Calculated properties

PBEsol gives a neutral interstitial Cu atom (Cu_i) in KTlCl2 (#123) (pure-element reservoirs, 32-atom supercell) a formation energy of 2.25 eV. r2SCAN predicts that a neutral As interstitial (As_i) in GaAl5As6 (#3) (24 atoms per supercell) has a displacement d_max of the most displaced host atom of 0.999 angstrom. PBEsol gives the (100) surface of YPt3As (I4mm) (4.0 Å film) a vacuum work function of 3.97 eV. PBEsol predicts that the HfFePtAl (110) surface (#216) (10.9 Å thin film) (remark: doubtful) has a total magnetic moment per atom of 0.09 μB/atom. PBEsol gives MgCd4O5 (#139) an enthalpy of formation of -1.36 eV per atom. TM gives Ti substituting for Ta (Ti_Ta) in TaIrCoAl (#99) (site fraction 1/8) an electronic DOS in a window of about ±0.4 eV centered on the Fermi energy of 0.644 states/eV per atom. r2SCAN predicts that V2Au3 (#129) (remark: doubtful) has an enthalpy of formation of -0.08 eV per atom. r2SCAN gives In substituting for Sr (In_Sr) in Sr2CrTaO6 (#87) (site fraction 1/8) (remark: not the ground state) a lattice parameter along the a axis of 5.552 angstrom, a c lattice constant of 7.917 angstrom, an average distance from the dopant site to its 12 nearest neighbors of 2.796 angstrom and a change in average atomic volume of -0.357 %.